Simulation summary

HfGeSi2O8 [Immm] was studied in HSE06 hybrid DFT, where its calculated smallest direct gap equals 4.481 eV.

Within DFT (PBEsol), Ga3AlPAs3 [Pmm2] (+0.75% uniaxial strain along [010]) is found to have a calculated smallest direct gap of 0.895 eV.

Ca4Sn2SeS7 [Pm] was studied in r2SCANh, where its calculated smallest direct gap equals 1.710 eV.

Within HISS, BeCdSn2SbAs3 [Cm] (-2.4% biaxial strain in the (001) plane) is found to have a calculated smallest direct gap of 0.757 eV, an elastic strain energy of 10.01 meV per atom and an average in-plane normal stress (+ tensile, − compressive) of -2.633 GPa.

SrYAuS3 [Cmcm] was studied in DD-r2SCANH+SOC, where its calculated smallest direct gap equals 2.907 eV.

Ag2CdGeS2Te2 [Fmm2] was studied in HISS, where its calculated smallest direct gap equals 1.057 eV.

Rb4Au4Se2TeS [Imm2] was studied in HSE06 hybrid DFT, where its calculated smallest direct gap equals 2.883 eV.

Sc4GaB3O12 [P-1] was studied in HSE06 hybrid DFT, where its calculated smallest direct gap equals 5.166 eV.

Zn6SeTe5 [P-4m2] was studied in B3PW91, where its calculated smallest direct gap equals 2.487 eV.

Within GW (G₀W₀@r2SCAN), Ti3SeS5 [R3] (on the lattice of Zr3SeS5) is found to have a calculated smallest direct gap of 1.280 eV.

Sc3GaN4 [Pmmm] (+2.4% biaxial strain in the (010) plane, other dimensions held) was studied in PBEsol0, where its calculated smallest direct gap equals 2.201 eV.

NaLiBe2As2 [P-3m1] (on the lattice of NaLiBe2P2) was studied in HSE12s, where its calculated smallest direct gap equals 2.546 eV.

Within r2SCAN meta-GGA, ilmenite-type ZnGeO3 [R-3] (+1.5% biaxial strain in the (11-20) plane) is found to have a calculated smallest direct gap of 3.156 eV.

Cs2ZrBr5I [I4mm] was studied in DFT-LDA, where its calculated smallest direct gap equals 2.293 eV.

Within HSEsol, Mg2Hg2Se3Te [P3m1] (-1% biaxial strain in the (0001) plane) is found to have a calculated smallest direct gap of 0.798 eV, an elastic strain energy of 1.163 meV per atom and an average in-plane normal stress (+ tensile, − compressive) of -0.844 GPa.

Within HSE06 hybrid DFT, In5AlP3As3 [P3m1] is found to have a calculated smallest direct gap of 1.087 eV and a directionally averaged hole effective mass (harmonic mean) of 0.167 m0.

Zn5Se4Te [R3m] was studied in B1WC, where its calculated smallest direct gap equals 1.304 eV.

Within GW (G₀W₀@r2SCAN), Zn3SeTe2 [P63mc] is found to have a calculated smallest direct gap of 1.786 eV.

RbAsH2 [Imm2] was studied in PBE0, where its calculated smallest direct gap equals 3.064 eV.

InGa2Al2P5 [Imm2] (on the lattice of InGa2Al2As5) was studied in HSE06 hybrid DFT, where its calculated smallest direct gap equals 2.003 eV.

NaSbO2 [C2/c] was studied in DFT (PBEsol), where its calculated smallest direct gap equals 1.298 eV.

Within B3PW91, HfZrS4 [P-3m1] (+2.25% biaxial strain in the (0001) plane) is found to have a calculated smallest direct gap of 2.586 eV.

Within HSE06 hybrid DFT, K3ClBr2 [P-3m1] (at 2 GPa) is found to have a calculated smallest direct gap of 6.018 eV.

Within DD-RSH-CAM, MgGeAs2O8 [C2/m] is found to have a calculated smallest direct gap of 6.088 eV.